First-principles data

amorphous InGaZnO4 of low density (5.24 g/cm³), In atom (bonded to 5 O; 2.48 Å from the defect) at an O vacancy holding one H (charge -1; as H on metal; the missing O was bonded to 2 In and 1 Ga; nearest metals Ga at 1.8 Å, In at 2.2 Å, In at 2.5 Å, Ga at 3.2 Å and In at 3.5 Å) by DFT-r2SCAN (remark: not checked against measurements; a learned potential made the glass; metals trap two of the electrons, and in HSE06 such forms are almost never as stable as charge +1; includes a lasting rearrangement of the glass; without the cell's charged background, about 0.2 eV higher per unit of positive charge; with the core hole its sign may differ) → initial-state In 1s binding-energy shift (relative to its element's mean in the defect-free film) 0.28 eV, initial-state In 1s binding-energy shift (relative to the same atom without the defect) 0.37 eV